When the (11-20) face of ordered CdSe0.5Te0.5 (space group R3m) (4.5 Å slab) is calculated with GGA-PBE, the ionisation energy is 5.51 eV.